Task: estimate the r2SCAN on HSE06 geometries result for a complex of F incorporated on the O sublattice and Sc incorporated on the Hf sublattice in monoclinic hafnia (P21/c) (charge -1, spin 1/2, on the O site with 3 Hf at a mean 2.08 Å, about C1 symmetry, nucleus: Hf with 7 O at 2.07 to 2.24 Å, 3.22 Å from the atom with the most spin).
Answer: Voronoi spin population of the atom 0.151 electrons

Task: estimate the HSE06 result for C on Si's site next to O on C's site in 4H-SiC (P63mc) (4H polytype, charge +1, spin 1/2, on the hexagonal site of C and the quasi-cubic site of Si, about Cs symmetry, nucleus: Si with 4 C at 1.87 to 1.91 Å, 2.67 Å from the atom with the most spin, mean of 2 alike).
Answer: Voronoi spin population of the atom 0.038 electrons, local s-channel spin population (PAW-sphere projection) 0.007 electrons, p-projected spin magnetization within the atom's PAW sphere 0.011 electrons and atomic d spin population ρd (PAW sphere) 0.006 electrons

Task: estimate the DD-PBE0 on HSE06 geometries result for a complex of Ga incorporated on the Hf sublattice and Ta incorporated on the Hf sublattice in ordered Hf0.5Zr0.5O2 (Pc) (polar orthorhombic phase, Hf and Zr in alternate (001) planes, charge -1, spin 1/2, about C1 symmetry, nucleus: Hf with 7 O at 2.04 to 2.26 Å, 3.77 Å from the atom with the most spin).
Answer: Voronoi spin population of the atom 0.005 electrons

Task: estimate the r2SCAN on HSE06 geometries result for a complex of F incorporated on the O sublattice and Y incorporated on the Zr sublattice in monoclinic zirconium dioxide (P21/c) (charge -1, spin 1/2, on the O site with 3 Zr at a mean 2.09 Å, about C1 symmetry, nucleus: Zr with 7 O at 2.05 to 2.29 Å, 5.71 Å from the atom with the most spin).
Answer: Voronoi spin population of the atom 0.012 electrons

Task: estimate the DD-PBE0 on HSE06 geometries result for Hf incorporated on the Ga sublattice in gallium(III) phosphide (charge -1, spin 1, about C3v symmetry, nucleus: P with 3 Ga at 2.34 Å and 1 Hf at 2.49 Å, 2.49 Å from the atom with the most spin).
Answer: Voronoi spin population of the atom 0.058 electrons

Q: What does DD-PBE0 on HSE06 geometries give for a complex of S incorporated on the As sublattice and a H interstitial in gallium(III) arsenide (charge +1, spin 1/2, about C3v symmetry, nucleus: As with 4 Ga at 2.44 to 2.45 Å, 8.52 Å from the atom with the most spin, mean of 3 alike) (remark: this charge is never the stable one)?
A: The Voronoi spin population of the atom is 0.014 electrons.